crystal  case  theory  remark  areal density of O(film)–Zr(electrode) contacts [per nm²]  d_min(O_film–Zr_electrode) [Å]  average O–Zr contact length (O in the film, Zr in the electrode) [Å]  areal density of Hf(film)–Zr(electrode) contacts [per nm²]  d_min(Hf_film–Zr_electrode) [Å]  average Hf–Zr contact length (Hf in the film, Zr in the electrode) [Å]
short-circuited ZrB₂(0001)/Hf₀.₅Zr₀.₅O₂(001)/ZrB₂(0001) capacitor with a polar Pca2_1 film and Zr-terminated electrodes  8 cation planes thick, ordered alloy, AlB2-type ZrB2 strained to fit the film, abrupt single-domain model, polarization counted from cubic fluorite, at the interface that the polarization points toward  r2SCAN+rVV10  not checked against measurements; the film became distorted at an interface; the film reconstructed here  22.7  2.16  2.35  13.9  3.05  3.50